We ran optB88-vdW on rev-vdW-DF2 geometries on an ordered monolayer of the thiol C11H22S (R-SH → RS* + H*, R = undec-10-enyl, H* on a surface anion) on clean wurtzite ZnO(10-10) (molecular coverage 3.98 nm⁻², 2 per periodic cell) (remark: not checked against measurements) and found that its reaction energy per molecule relative to the uncoated surface and gas-phase molecules (negative = favorable) is -3.04 eV. When an ordered monolayer of the sulfonic acid C8H18O3S (R-SO3H → RSO3* + ½ H2, R = octyl) on Ta(110) (clean surface) (molecular coverage 5.21 nm⁻², 2 per periodic cell) is calculated with rev-vdW-DF2 (remark: not checked against measurements), the reaction energy per molecule relative to the uncoated surface and gas-phase molecules (negative = favorable) is -2.98 eV, the SAM formation energy per area vs the unfunctionalized surface and gas-phase precursor (favorable when negative) is -15.5 eV/nm² and the surface work function prior to functionalisation is 5.02 eV. When an ordered monolayer of the amine C18H39N (R-NH2 → RNH2*, R = octadecyl) on bare rutile TiO2(110) (molecular coverage 5.23 nm⁻², 2 per periodic cell) is calculated with optB88-vdW on rev-vdW-DF2 geometries (remark: not checked against measurements; sensitive to the slab's thickness; not every molecule is bonded to the surface), the reaction energy per molecule relative to the uncoated surface and gas-phase molecules (negative = favorable) is -3.13 eV. We ran BEEF-vdW on rev-vdW-DF2 geometries on an ordered monolayer of the aminosilane C11H19NSi (O-H* + R-SiMe2(NMe2) → O-SiMe2R* + HNMe2, R = benzyl) on 4H-SiC (0001) bearing a single OH on each uppermost Si atom (molecular coverage 2.44 nm⁻², 1 per periodic cell) (remark: not checked against measurements; on the hexagonally stacked one of this polytype's two terraces) and found that its reaction energy per molecule relative to the uncoated surface and gas-phase molecules (negative = favorable) is -0.06 eV. When an ordered monolayer of C6H6O (R-OH → RO* + ½ H2, R = phenyl) on Ag(111) (clean surface) (molecular coverage 3.47 nm⁻², 1 per periodic cell) is calculated with BEEF-vdW on rev-vdW-DF2 geometries (remark: not checked against measurements), the reaction energy per molecule relative to the uncoated surface and gas-phase molecules (negative = favorable) is 0.30 eV and the surface work function prior to functionalisation is 4.68 eV. We ran optB88-vdW on rev-vdW-DF2 geometries on an ordered monolayer of the amine C12H27N (R-NH2 → RNH2*, R = dodecyl) on bare rutile SnO2(110) (molecular coverage 2.33 nm⁻², 1 per periodic cell) (remark: not checked against measurements; sensitive to the slab's thickness) and found that its reaction energy per molecule relative to the uncoated surface and gas-phase molecules (negative = favorable) is -3.35 eV. When an ordered monolayer of the alcohol C8H18O (R-OH → RO* + ½ H2, R = octyl) on Ni(111) (clean surface) (molecular coverage 4.81 nm⁻², 1 per periodic cell) is calculated with rev-vdW-DF2 (remark: not checked against measurements), the reaction energy per molecule relative to the uncoated surface and gas-phase molecules (negative = favorable) is -1.17 eV, the SAM formation energy per area vs the unfunctionalized surface and gas-phase precursor (favorable when negative) is -5.6 eV/nm² and the surface work function prior to functionalisation is 5.36 eV. We ran BEEF-vdW on rev-vdW-DF2 geometries on an ordered monolayer of the phosphonic acid C10H6F17O3P (R-PO(OH)2 → RPO3H* + H*, R = 1H,1H,2H,2H-perfluorodecyl, H* on a surface anion) on bare (10-10)-oriented AlN surface (molecular coverage 2.16 nm⁻², 1 per periodic cell) (remark: not checked against measurements; protons moved, so the layer isn't quite the equation's product) and found that its reaction energy per molecule relative to the uncoated surface and gas-phase molecules (negative = favorable) is -6.98 eV. When an ordered monolayer of the thiol C8H18S (R-SH → RS* + H*, R = octyl, H* on a surface anion) on bare (110)-oriented RuO2 surface (molecular coverage 5.1 nm⁻², 2 per periodic cell) is calculated with r2SCAN+rVV10 on rev-vdW-DF2 geometries (remark: not checked against measurements; r2SCAN+rVV10's magnetism here may be an artefact; a packing that reacted further is lower, so the layer may not last; without spin, though the layer may be magnetic), the reaction energy per molecule relative to the uncoated surface and gas-phase molecules (negative = favorable) is -2.56 eV. When an ordered monolayer of the aminosilane C10H12F5NSi (O-H* + R-SiMe2(NMe2) → O-SiMe2R* + HNMe2, R = pentafluorophenyl) on (0001) face of α-quartz (SiO2) carrying 9.7 geminal silanol groups per square nanometre (molecular coverage 1.95 nm⁻², 2 per periodic cell) is calculated with rev-vdW-DF2 (remark: not checked against measurements), the reaction energy per molecule relative to the uncoated surface and gas-phase molecules (negative = favorable) is -0.78 eV and the SAM formation energy per area vs the unfunctionalized surface and gas-phase precursor (favorable when negative) is -1.5 eV/nm². When an ordered monolayer of the phosphonic acid C6H7O3P (R-PO(OH)2 → RPO3H* + ½ H2, R = phenyl) on bare Re(0001) (5.08 molecules per nm², 2 per cell) is calculated with optB88-vdW on rev-vdW-DF2 geometries (remark: not checked against measurements), the reaction energy per molecule relative to the uncoated surface and gas-phase molecules (negative = favorable) is -2.93 eV. When an ordered monolayer of the alkene C20H40 (C-H* + R-CH=CH2 → C-CH2CH2R*, R = octadecyl) on H-terminated (111) face of diamond, one H on every top C atom (molecular coverage 3.65 nm⁻², 1 per periodic cell) is calculated with r2SCAN+rVV10 on rev-vdW-DF2 geometries (remark: not checked against measurements), the reaction energy per molecule relative to the uncoated surface and gas-phase molecules (negative = favorable) is -1.75 eV. When an ordered monolayer of the carboxylic acid C13H10O2 (R-COOH → RCOO* + ½ H2, R = biphenyl-4-yl) on Ir(111) (clean surface) (molecular coverage 3.93 nm⁻², 2 per periodic cell) is calculated with rev-vdW-DF2 (remark: not checked against measurements; a thicker slab probably binds a little more strongly), the reaction energy per molecule relative to the uncoated surface and gas-phase molecules (negative = favorable) is -1.40 eV and the SAM formation energy per area vs the unfunctionalized surface and gas-phase precursor (favorable when negative) is -5.5 eV/nm². When an ordered monolayer of the phosphonic acid C10H6F17O3P (R-PO(OH)2 → RPO3* + H2, R = 1H,1H,2H,2H-perfluorodecyl) on bare (110)-oriented NiAl surface (molecular coverage 2.47 nm⁻², 2 per periodic cell) is calculated with optB88-vdW on rev-vdW-DF2 geometries (remark: not checked against measurements), the reaction energy per molecule relative to the uncoated surface and gas-phase molecules (negative = favorable) is -3.40 eV. We ran optB88-vdW on rev-vdW-DF2 geometries on an ordered monolayer of the alcohol C8H18O (R-OH → RO* + ½ H2, R = octyl) on bare (110)-oriented RuAl surface (molecular coverage 3.99 nm⁻², 1 per periodic cell) (remark: not checked against measurements; r2SCAN+rVV10's magnetism here may be an artefact) and found that its reaction energy per molecule relative to the uncoated surface and gas-phase molecules (negative = favorable) is -1.98 eV. When an ordered monolayer of the sulfonic acid C12H26O3S (R-SO3H → RSO3* + H*, R = dodecyl, H* on a surface anion) on bare GaN(10-10) (3.04 molecules per nm², 1 per cell) is calculated with r2SCAN+rVV10 on rev-vdW-DF2 geometries (remark: not checked against measurements), the reaction energy per molecule relative to the uncoated surface and gas-phase molecules (negative = favorable) is -5.02 eV. When an ordered monolayer of the phosphonic acid C6H2F5O3P (R-PO(OH)2 → RPO3H* + ½ H2, R = pentafluorophenyl) on W(110) (clean surface) (molecular coverage 2.83 nm⁻², 1 per periodic cell) is calculated with BEEF-vdW on rev-vdW-DF2 geometries (remark: not checked against measurements), the reaction energy per molecule relative to the uncoated surface and gas-phase molecules (negative = favorable) is -2.32 eV and the surface work function prior to functionalisation is 5.07 eV. When an ordered monolayer of the thiol C10H5F17S (R-SH → RS* + H*, R = 1H,1H,2H,2H-perfluorodecyl, H* on a surface anion) on clean hexagonal La2O3(0001) (molecular coverage 2.49 nm⁻², 1 per periodic cell) is calculated with rev-vdW-DF2 (remark: not checked against measurements; includes a rearrangement of the surface), the reaction energy per molecule relative to the uncoated surface and gas-phase molecules (negative = favorable) is -1.75 eV and the SAM formation energy per area vs the unfunctionalized surface and gas-phase precursor (favorable when negative) is -4.4 eV/nm². We ran BEEF-vdW on rev-vdW-DF2 geometries on an ordered monolayer of the amine C10H6F17N (R-NH2 → RNH2*, R = 1H,1H,2H,2H-perfluorodecyl) on bare Ru(0001) (3.17 molecules per nm², 2 per cell) (remark: not checked against measurements) and found that its reaction energy per molecule relative to the uncoated surface and gas-phase molecules (negative = favorable) is -1.67 eV and its surface work function prior to functionalisation is 5.24 eV. When an ordered monolayer of the carboxylic acid C11H5F17O2 (R-COOH → RCOO* + ½ H2, R = 1H,1H,2H,2H-perfluorodecyl) on Pd(111) (clean surface) (molecular coverage 3.05 nm⁻², 1 per periodic cell) is calculated with r2SCAN+rVV10 on rev-vdW-DF2 geometries (remark: not checked against measurements; r2SCAN+rVV10's magnetism here may be an artefact), the reaction energy per molecule relative to the uncoated surface and gas-phase molecules (negative = favorable) is -1.34 eV and the surface work function prior to functionalisation is 5.34 eV. We ran rev-vdW-DF2 on an ordered monolayer of the thiol C6HF5S (R-SH → RS* + H*, R = pentafluorophenyl, H* on a surface anion) on bare (001) surface of the monoclinic polymorph of HfO2 (molecular coverage 1.9 nm⁻², 1 per periodic cell) (remark: not checked against measurements; the surface may rebuild to a lower form; the reference surface relaxed to a lower form) and found that its reaction energy per molecule relative to the uncoated surface and gas-phase molecules (negative = favorable) is -2.03 eV and its SAM formation energy per area vs the unfunctionalized surface and gas-phase precursor (favorable when negative) is -3.8 eV/nm². We ran BEEF-vdW on rev-vdW-DF2 geometries on an ordered monolayer of the carboxylic acid C11H5F17O2 (R-COOH → RCOO* + ½ H2, R = 1H,1H,2H,2H-perfluorodecyl) on bare θ-TaN(0001), Ta termination (molecular coverage 3.36 nm⁻², 1 per periodic cell) (remark: not checked against measurements; the uncoated surface has a lower, rebuilt form; a carboxylate has bent over, and binds through its carbon too) and found that its reaction energy per molecule relative to the uncoated surface and gas-phase molecules (negative = favorable) is -3.70 eV. We ran BEEF-vdW on rev-vdW-DF2 geometries on an ordered monolayer of the thiol C18H38S (R-SH → RS* + H*, R = octadecyl, H* on a surface anion) on bare (100)-oriented MgO surface (molecular coverage 4.55 nm⁻², 2 per periodic cell) (remark: not checked against measurements; protons moved, so the layer isn't quite the equation's product) and found that its reaction energy per molecule relative to the uncoated surface and gas-phase molecules (negative = favorable) is -1.36 eV. We ran rev-vdW-DF2 on an ordered monolayer of the silanetriol C8H20O3Si (O-H* + R-Si(OH)3 → O-Si(OH)2R* + H2O, R = octyl) on hydroxylated α-Al2O3(1-102), with 4.1 terminal OH and 4.1 bridging OH per nm² (4.11 molecules per nm², 1 per cell) (remark: not checked against measurements; the silanes aren't cross-linked; protons moved, so the layer isn't quite the equation's product) and found that its reaction energy per molecule relative to the uncoated surface and gas-phase molecules (negative = favorable) is -2.33 eV and its SAM formation energy per area vs the unfunctionalized surface and gas-phase precursor (favorable when negative) is -9.6 eV/nm². When an ordered monolayer of the phosphonic acid C8H19O3P (R-PO(OH)2 → RPO3H* + ½ H2, R = octyl) on bare WC(0001), ending in W (molecular coverage 4.55 nm⁻², 1 per periodic cell) is calculated with BEEF-vdW on rev-vdW-DF2 geometries (remark: not checked against measurements), the reaction energy per molecule relative to the uncoated surface and gas-phase molecules (negative = favorable) is -2.82 eV and the surface work function prior to functionalisation is 5.09 eV. We ran rev-vdW-DF2 on an ordered monolayer of the phosphonic acid C10H6F17O3P (R-PO(OH)2 → RPO3H* + ½ H2, R = 1H,1H,2H,2H-perfluorodecyl) on Co(0001) (clean surface) (molecular coverage 2.72 nm⁻², 1 per periodic cell) (remark: not checked against measurements) and found that its reaction energy per molecule relative to the uncoated surface and gas-phase molecules (negative = favorable) is -1.88 eV, its SAM formation energy per area vs the unfunctionalized surface and gas-phase precursor (favorable when negative) is -5.1 eV/nm² and its surface work function prior to functionalisation is 5.23 eV. We ran r2SCAN+rVV10 on rev-vdW-DF2 geometries on an ordered monolayer of the sulfonic acid C8H18O3S (R-SO3H → RSO3* + ½ H2, R = octyl) on Au(111) (clean surface) (molecular coverage 4.58 nm⁻², 1 per periodic cell) (remark: not checked against measurements; without the herringbone reconstruction) and found that its reaction energy per molecule relative to the uncoated surface and gas-phase molecules (negative = favorable) is -0.93 eV and its surface work function prior to functionalisation is 5.25 eV. We ran optB88-vdW on rev-vdW-DF2 geometries on an ordered monolayer of the sulfonic acid C6H6O3S (R-SO3H → RSO3* + H*, R = phenyl, H* on a surface anion) on bare tetragonal SrTiO3(001), SrO-ended (molecular coverage 4.95 nm⁻², 3 per periodic cell) (remark: not checked against measurements; includes a rearrangement of the surface) and found that its reaction energy per molecule relative to the uncoated surface and gas-phase molecules (negative = favorable) is -2.99 eV. When an ordered monolayer of the sulfonic acid C10H5F17O3S (R-SO3H → RSO3* + ½ H2, R = 1H,1H,2H,2H-perfluorodecyl) on bare (100)-oriented TiN surface (molecular coverage 3.74 nm⁻², 2 per periodic cell) is calculated with optB88-vdW on rev-vdW-DF2 geometries (remark: not checked against measurements), the reaction energy per molecule relative to the uncoated surface and gas-phase molecules (negative = favorable) is -4.07 eV.